[r2SCAN molecular dynamics] bare Mo(110), one impact of a neutral 50 eV Ar atom, incident at 55° from the normal, on a line that passes 1.28 Å from Mo at the top and 1.59 Å from Mo at the top, slab at 0 K, depths below the host's highest atom, negative above it (remark: one trajectory, not a mean): depth of the impinging particle after 26 fs of simulation time = -1.96 Å, depth of the impinging particle after 30.4 fs of simulation time = -1.62 Å, depth of the impinging particle after 33.3 fs of simulation time = -1.48 Å, depth of the impinging particle after 44.8 fs of simulation time = -1.46 Å, depth of the impinging particle after 63.6 fs of simulation time = -2.11 Å, depth of the impinging particle after 86.5 fs of simulation time = -3.29 Å
[r2SCAN molecular dynamics] bare W(110), one impact of a neutral 35 eV Ar atom, incident along the normal, aimed at a point 0.1 Å from the middle of the widest gap between the top atoms, on a line that passes 1.57 Å from W at the top and 1.73 Å from W at the top, slab at 0 K, depths below the host's highest atom, negative above it (remark: one trajectory, not a mean): depth of the impinging particle after 37.9 fs of simulation time = -0.01 Å, depth of the impinging particle after 78.5 fs of simulation time = -0.28 Å, depth of the impinging particle after 104.1 fs of simulation time = -1.59 Å, depth of the impinging particle after 127.6 fs of simulation time = -2.89 Å, depth of the impinging particle after 151 fs of simulation time = -4.19 Å
[r2SCAN molecular dynamics] β-phase Si₃N₄(0001), clean and reconstructed, one impact of a neutral 25 eV Ar atom, along the surface normal, aimed 0.1 Å off the outermost atom (N), line of flight 0.10 Å from N at the top and 1.47 Å from Si 0.6 Å down from the top, substrate at 0 K, depths positive below the host's highest atom, negative above (remark: one trajectory, not a mean): depth of the impinging particle after 57.2 fs of simulation time = -0.27 Å, depth of the impinging particle after 97.9 fs of simulation time = -0.08 Å, depth of the impinging particle after 165 fs of simulation time = -0.70 Å, depth of the impinging particle after 215.3 fs of simulation time = -1.49 Å, depth of the impinging particle after 265.8 fs of simulation time = -2.33 Å, depth of the impinging particle after 317.6 fs of simulation time = -3.21 Å
[r2SCAN molecular dynamics] hydroxylated m-HfO₂ (1̄11) bearing 2.3 on-top and 2.3 bridge-bonded OH/nm², after replacement of OH by Cl at 3.1/nm², one impact of a neutral 25 eV Ar atom, normally incident, aim offset 0.1 Å from the highest Hf atom, line passing O (at the top) at 1.87 Å and Hf (1.0 Å below the top) at 0.10 Å, slab 0 K, depth origin at the host's highest atom, increasing downward, negative above (remark: one trajectory, not a mean): depth of the impinging particle after 36.8 fs of simulation time = -0.60 Å, depth of the impinging particle after 47 fs of simulation time = -1.19 Å, depth of the impinging particle after 56 fs of simulation time = -1.80 Å, depth of the impinging particle after 65 fs of simulation time = -2.41 Å, depth of the impinging particle after 74 fs of simulation time = -3.02 Å